Computed values

crystal	system	theory	remark	gas-phase ΔE_el part of the activation Gibbs energy at 25 °C [kJ mol⁻¹]	continuum solvation term of the activation Gibbs energy ΔG‡ at 25 °C [kJ mol⁻¹]	ZPE contribution to ΔG‡ at 25 °C [kJ mol⁻¹]	thermal enthalpy component of the free energy barrier at 25 °C [kJ mol⁻¹]	entropy correction (-TΔS) to the Gibbs activation energy at 25 °C [kJ mol⁻¹]
aqueous cleavage of the Si-Si bond of SiH(NH2)2-SiH3 (a cluster model of silicon-rich nitride) by HF2⁻	3 further explicit waters, etchant at 1 mol/L, associative path	ωB97M-V/SMD//B3LYP-D4	this method missed its lab check; probably overstates the barrier, as another protonated group would leave first	24.6	18.4	2.4	-5.0	15.4
aqueous cleavage of the Si-Si bond of Si(OSiH3)(SiH3)2-SiH3 (a cluster model of silicon under its native oxide) by HF	3 further explicit waters, etchant at 1 mol/L, associative path	ωB97M-V/SMD//B3LYP-D4	this method missed its lab check	98.5	-53.0	-3.0	-1.0	55.6
aq. HO₂⁻ oxidation of GeH₂(SiH₃)-SiH₃ (Ge-Si bond, cluster model for SiGe)	2 further explicit waters, etchant at 1 mol/L, multistep oxidation	ωB97M-V/SMD//B3LYP-D4	this method missed its lab check; ωB97M-V's barriers for Ge and SiGe are far above those from measured etch rates	-106.1	96.8	6.7	-1.1	52.5
aqueous Si–N bond cleavage in Si(NHSiH₃)(NH₂)₂-NH₂ (Si3N4 cluster model) by H2O with the assistance of H₃PO₄	3 further explicit waters, etchant at 1 mol/L, associative path	ωB97M-V/SMD//B3LYP-D4	this method missed its lab check; ωB97M-V's Si-N barriers are far below those from measured etch rates	-40.8	81.4	-11.9	1.4	-3.1
the aqueous cleavage of the Al-O bond of Al(OH)2(H2O)-OSi(OH)3 (a cluster model of a silicate of Al) by two HF	3 further explicit waters, etchant at 1 mol/L, its parts already together, a path on which the metal first binds the new group	ωB97M-V/SMD//B3LYP-D4	this method missed its lab check; the metal has fewer neighbors than in many solids, so may react far more easily than its film; the metal may hold too few waters; ωB97M-V's barriers on metals are below measured ones; forms with a further bridge, which can be much lower, were left out	71.3	-12.2	-16.3	-2.4	4.0
neutral hydrolysis of the Ge–H bond of SiGe in aqueous media (cluster model: Ge(SiH₃)₂F–H)	3 further explicit waters, in pure water, associative path	ωB97M-V/SMD//B3LYP-D4	this method missed its lab check; ωB97M-V's barriers for Ge and SiGe are far above those from measured etch rates	140.6	-40.7	-9.6	-1.1	46.3
silicon oxidation by aqueous Br₂ in the cluster approximation (Si-Si bond of Si(SiH₃)F₂-SiH₃)	3 further explicit waters, etchant at 1 mol/L, one-step oxidation	ωB97M-V/SMD//B3LYP-D4	this method missed its lab check	-17.7	31.8	5.8	-1.6	58.5
acetic acid attack in water that cleaves the Si–O bond of a Si(OH)F₂-OSiH₃ cluster used to model SiO₂	3 further explicit waters, etchant at 1 mol/L, associative path	ωB97M-V/SMD//B3LYP-D4	this method missed its lab check	8.9	8.3	3.2	0.9	51.6
Ge–O bond cleavage in GeH₂(SiH₃)-OH (a cluster model of SiGe) by F⁻ in aqueous solution	3 further explicit waters, etchant at 1 mol/L, associative path	ωB97M-V/SMD//B3LYP-D4	this method missed its lab check; rough, as its top isn't a saddle	-12.4	43.7	1.1	0.0	51.7
cleavage of the Si-N bond in Si(NH₂)(OH)₂-NHSiH₃ (a Si3N4 model cluster) by aqueous F⁻	3 further explicit waters, etchant at 1 mol/L, associative path	ωB97M-V/SMD//B3LYP-D4	this method missed its lab check; ωB97M-V's Si-N barriers are far below those from measured etch rates	-69.2	62.1	10.5	-8.7	74.6
cleavage of the Si–O bond by aqueous OH⁻ in the Si(OH)₃-OSiH₃ cluster model of SiO₂	2 further explicit waters, etchant at 1 mol/L, associative path	ωB97M-V/SMD//B3LYP-D4	this method missed its lab check	9.8	37.0	-1.7	-2.9	7.1
the aqueous cleavage of the Si-H bond of Si(OSiH3)3-H (a cluster model of silicon's native oxide) by water (helped by ethylenediamine)	3 further explicit waters, etchant at 1 mol/L, associative path	ωB97M-V/SMD//B3LYP-D4	this method missed its lab check	-21.3	25.4	0.1	-3.7	67.5
Ge–Si bond cleavage in GeF₃-SiH₃ (a cluster model of SiGe) by F⁻ in aqueous solution	3 further explicit waters, etchant at 1 mol/L, associative path	ωB97M-V/SMD//B3LYP-D4	this method missed its lab check; ωB97M-V's barriers for Ge and SiGe are far above those from measured etch rates	173.5	-10.4	-10.7	-5.9	13.5
Si–H bond-breaking reaction of the model silicon cluster Si(SiH₃)₂(OH)-H with HF₂⁻ in water	3 further explicit waters, etchant at 1 mol/L, associative path	ωB97M-V/SMD//B3LYP-D4	this method missed its lab check	-69.0	53.9	11.6	-1.6	55.9
HCl-assisted H₂O₂ oxidation of the Si-Si bond of the Si model cluster Si(SiH₃)₂(OH)-SiH₃ in aqueous solution	3 further explicit waters, etchant at 1 mol/L, its parts already together, multistep oxidation	ωB97M-V/SMD//B3LYP-D4	this method missed its lab check	73.7	-18.4	2.2	-2.3	60.5
aqueous cleavage of the Si-O bond of Si(CH=CH2)(OH)2-OSiH3 (a cluster model of a low-k film or a silane's monolayer) by HF2⁻	3 further explicit waters, etchant at 1 mol/L, associative path	ωB97M-V/SMD//B3LYP-D4	this method missed its lab check	-108.5	85.4	14.3	-3.7	62.0